Computed values

PBE gives Cd4Zn2Se3Te3 (No. 8) (-3.6% uniaxial strain along [010], other dimensions held) (remark: doubtful) an elastic strain energy of 9.080 meV per atom.
PBEsol predicts that zirconium silicate (No. 125) (+4.5% shear strain between [100] and [001]) has an elastic strain energy of 6.225 meV per atom and a shear stress of 4.526 GPa.
SevenNet-l3i5 (machine-learned potential) gives C14 TiFe2 (-4.5% biaxial strain in the (0001) plane) an elastic strain energy of 22.42 meV per atom and a direction-averaged in-plane stress σ_ip (positive for tension) of -10.98 GPa.
PBEsol gives Na2H3CO4F (No. 11) (+2% biaxial strain in the (010) plane) an elastic strain energy of 2.255 meV per atom and a direction-averaged in-plane stress σ_ip (positive for tension) of 1.999 GPa.
PET-MAD-S 1.6+D3(BJ) (machine-learned potential) gives MgZn4SeTe4 (No. 44) (-1.2% uniaxial strain along [001]) an elastic strain energy of 0.484 meV per atom and a uniaxial normal stress (compression negative) of -0.471 GPa.
GFN1-xTB (tight binding) gives SnSiGe2 (No. 160) (+1.6% biaxial strain in the (0001) plane) an elastic strain energy of 4.540 meV per atom and a direction-averaged in-plane stress σ_ip (positive for tension) of 1.749 GPa.
PBEsol predicts that ScCu2InO4 (C2/m) (+1% uniaxial strain along [001]) has an elastic strain energy of 0.474 meV per atom and a uniaxial normal stress (compression negative) of 1.336 GPa.
LDA gives PbZnO2 (No. 99) (+2.4% uniaxial strain along [110], other dimensions held) (remark: doubtful: it includes the strain energy of another functional's geometry) an elastic strain energy of 19.53 meV per atom.
r2SCAN gives Zr2WSiO8 (No. 160) (+2.25% uniaxial strain along [0001]) an elastic strain energy of 2.765 meV per atom and a uniaxial normal stress (compression negative) of 1.621 GPa.
PET-MAD-S 1.6 (machine-learned potential) gives Ta2NbN3 (No. 189) (-1% biaxial strain in the (0001) plane) an elastic strain energy of 4.567 meV per atom and a direction-averaged in-plane stress σ_ip (positive for tension) of -6.942 GPa.
EAM (force field) predicts that TiWCo4 (No. 216) (-2% uniaxial strain along [110]) has an elastic strain energy of 3.571 meV per atom and a uniaxial normal stress (compression negative) of -4.487 GPa.
r2SCAN predicts that Sn4SeTe3 (P4/mmm) (-3% biaxial strain in the (001) plane) (remark: doubtful) has an elastic strain energy of 25.91 meV per atom.
PBEsol gives Ta2Nb3N5 (No. 187) (+2.4% biaxial strain in the (0001) plane) an elastic strain energy of 28.51 meV per atom and a direction-averaged in-plane stress σ_ip (positive for tension) of 17.32 GPa.
LDA predicts that Al4P3As (No. 38) (-3.6% biaxial strain in the (001) plane, other dimensions held) has an elastic strain energy of 35.21 meV per atom and a direction-averaged in-plane stress σ_ip (positive for tension) of -8.032 GPa.
PBE predicts that WMo (No. 65) (+1.5% biaxial strain in the (010) plane) (remark: doubtful) has an elastic strain energy of 9.286 meV per atom.
r2SCAN predicts that In3GaTe2Se2 (No. 22) (+1% uniaxial strain along [001]) has an elastic strain energy of 0.277 meV per atom and a uniaxial normal stress (compression negative) of 0.317 GPa.
PW91 predicts that α-tungsten(VI) oxide (No. 129) (+1.5% uniaxial strain along [001]) has an elastic strain energy of 1.197 meV per atom and a uniaxial normal stress (compression negative) of 1.694 GPa.
PBEsol predicts that Sc3Al2N5 (No. 12) (-1.5% biaxial strain in the (100) plane) has an elastic strain energy of 7.442 meV per atom and a direction-averaged in-plane stress σ_ip (positive for tension) of -7.800 GPa.
revPBE+D3 predicts that Sr2CaO3 (P-3m1) (+2.4% biaxial strain in the (0001) plane, other dimensions held) has an elastic strain energy of 12.11 meV per atom and a direction-averaged in-plane stress σ_ip (positive for tension) of 4.726 GPa.
PET-MAD-S 1.6 (machine-learned potential) predicts that In2AlNAs2 (Imm2) (+2.4% shear strain between [001] and [010]) has an elastic strain energy of 1.784 meV per atom and a shear stress of 1.075 GPa.
PET-MAD-S 1.6 (machine-learned potential) gives ferric sulfide (No. 167) (+3% uniaxial strain along [0001], other dimensions held) an elastic strain energy of 5.331 meV per atom and a uniaxial normal stress (compression negative) of 4.173 GPa.
PBE predicts that Zn4S3O (No. 156) (+2% biaxial strain in the (0001) plane) (remark: doubtful: it includes the strain energy of another functional's geometry) has an elastic strain energy of -4.410 meV per atom.
PBEsol predicts that Fe7Co5Ni2 (No. 10) (+2% biaxial strain in the (001) plane) (remark: doubtful) has an elastic strain energy of 7.194 meV per atom.
PBEsol gives PtNi4Zn5 (No. 12) (+3% uniaxial strain along [100]) an elastic strain energy of 4.063 meV per atom and a uniaxial normal stress (compression negative) of 3.737 GPa.